LiSnP (lithium tin phosphide) (P3m1) by DFT (LDA) (remark: doubtful: the gap is so narrow that the bands may be inverted) → hole effective mass (harmonic mean over directions) 0.419 m0
Ge2TeSe4S2 (C2), -1% uniaxial strain along [010] by DFT (LDA) → calculated energy band gap 0.00 eV
Mg2CdZnO4 (I-42m) by LC-ωPBE → calculated E$_{g}$^dir 8.312 eV
Ca$_{3}$PdAl$_{3}$Ge$_{2}$ (calcium palladium aluminum germanide) (P$\bar{6}$2m) by DFT-HSE06 (remark: doubtful: it includes the strain energy of another functional's geometry) → enthalpy of formation -0.68 eV per atom
Ba$_{2}$Al$_{2}$O$_{5}$ (barium aluminum oxide) (I$\bar{4}$2m) by r2SCAN+D3(BJ) → CBM effective mass 0.58 m0
Ti$_{3}$Se$_{2}$S$_{4}$ (C2/m) by vdW-DF3-opt2 → enthalpy of formation -1.38 eV per atom
Li2ZrSe3 (C2/m) by DFT-r2SCAN → CBM effective mass 0.54 m0
SrMgZn$_{2}$H$_{8}$ (strontium magnesium zinc hydride) (Cmmm) by DFT-HSE06 → enthalpy of formation -0.04 eV per atom
ordered Mg$_{0.75}$Zn$_{0.25}$O (Imm2), at 8 GPa by DFT-PBEsol → minimum optical phonon frequency ω$_{min}$ at the Γ point (imaginary modes negative) 171.3 cm⁻¹, mean κ$_{lat}$ (T = 300 K) 31.71 W/(m K), directionally averaged lattice thermal conductivity at 300 K without isotope scattering 33.08 W/(m K)
BaAs (barium arsenide) (P$\bar{6}$m2) by DFT-r2SCAN → CBM effective mass 0.20 m0
Ru-Al compound RuAl$_{7}$ (Fmmm) by DFT-PBEsol → bulk modulus 117 GPa
SrNiAuZn (R3m) by PBEsol+DMFT → highest long-lived on-site d-electron moment in the paramagnetic (PM) phase 0.066 μB, largest instantaneous d-shell moment m$_{inst}$ 0.891 μB, quasiparticle mass enhancement 1.195